{"formula": "orthorhombic W-Ag compound W₇Ag(010) surface", "sg": "#65", "case": "8.9 Å film", "xc": "r2SCAN meta-GGA", "surface energy [J/m²]": 3.1}